| Formula | Symmetry | Theory | Remark | Elastic constant C44 [GPa] | Voigt-Reuss-Hill Poisson ratio ν_VRH | Longitudinal sound velocity v_l (polycrystalline) [km s⁻¹] | Polycrystalline transverse sound velocity [km s⁻¹] | Debye temperature from elastic constants [K] |
|---|---|---|---|---|---|---|---|---|
| HfZrMoPd | P4mm | SevenNet-0 (machine-learned potential) | doubtful: it relaxed to a cell whose proportions differ from the given one's by over 8% | 21.40 | 0.435 | 4.318 | 1.466 | 187.1 |
| Na3IF2 | P-3m1 | PET-MAD-S 1.6 (machine-learned potential) | - | 21.93 | 0.274 | 3.886 | 2.168 | 272.0 |
| Ag5Cu | P-3m1 | PET-MAD-S 1.6 (machine-learned potential) | - | 29.76 | 0.337 | 3.729 | 1.849 | 242.7 |
| ScRhNiLi | F-43m | HSE06 | - | 51.82 | 0.329 | 5.160 | 2.604 | 360.9 |